First-principles data

We ran HSE06 hybrid DFT on ordered CuIn₀.₅Ga₀.₅O₂ (P3̄m1) and found that its calculated E_gap is 1.86 eV.

When ZrTaRu₂ (P4/mmm) is calculated with r2SCAN meta-GGA, the net magnetic moment μ is 0.00 Bohr magnetons per atom.

When CaMgZnAs₂ (P3m1) (temperature: 300, mass of: Ca, mass: 24.3) is calculated with Boltzmann equation in r2SCAN, with Ca's mass set to 24.3, the orientation-averaged phonon thermal conductivity at room temperature from the Boltzmann transport equation using r²SCAN and a modified mass for one element is 4.29 W/(m·K), the largest eigenvalue of κ_lat (r2SCAN, phonon BTE, T = 300 K, one element's mass altered) is 4.77 W/(m·K), the lowest directional κ_L at room temperature (r2SCAN, phonon BTE, mass of one element altered) is 3.32 W/(m·K), the κ_L,max/κ_L,min at room temperature (r²SCAN, BTE, mass of one element modified) is 1.44, the mean phonon thermal conductivity of the isotopically pure crystal at room temperature from the Boltzmann transport equation in r2SCAN, with the mass of one element altered is 4.36 W/(m·K) and the mean phonon Γ/ω at room temperature (r2SCAN BTE, atomic mass of one species altered) is 1.50 %.

When La₃HfBi₅ (P6₃/mcm) is calculated with r2SCAN, intrinsic part, bands filled at 300 K, the SHC for spin along the spin-current direction (r2SCAN) is 192 ħ/e S/cm and the spin Hall conductivity (r2SCAN) is 169 ħ/e S/cm.

We ran r2SCAN+rVV10, from the optical spectrum on L12-ordered CrPt₃ and found that its plasma frequency ω_p of the free electrons is 6.38 eV.

When Zr₃O (P6₃22) is calculated with r2SCAN meta-GGA, the ratio of the second-largest to the largest principal plasma energy is 0.56, the solar-weighted absorptance of a planar surface is 45 %, the light transmittance τ_v of a layer of thickness 10 nm under daylight illumination is 20 %, the quasi-static Q_LSPR (−ε_1/ε_2) at 633 nm is 0.00, the R(633 nm) is 52 % and the polarised reflectance contrast ΔR at 633 nm is 7 points.

We ran r2SCAN meta-GGA on SrAg2O2 (I41/amd) and found that its mass density is 6.68 g/cm3, its signed distance to the hull of all other phases (positive above) is 49 meV atom⁻¹ and its cohesive energy per atom is 3.92 eV per atom.

We ran Boltzmann equation in r2SCAN+U, with Gd's mass set to 56.5 on Gd2TiO5 (Pnma) (temperature: 300, mass of: Gd, mass: 56.5) and found that its mean relative phonon linewidth at room temperature (BTE, r2SCAN+U, one element's mass changed) is 1.73 %, its fraction of κ_L due to wave-like tunneling at room temperature from the r2SCAN+U Boltzmann transport equation with one element's atomic mass altered is 7.82 %, its τ_4ph⁻¹/τ_tot⁻¹ of heat-carrying modes (300 K, BTE, r²SCAN+U, modified mass for one element) is 3.2 % and its mean free path above which phonons carry half of the heat at room temperature (Boltzmann transport equation, r²SCAN+U, altered mass for one element) is 46.3 nm.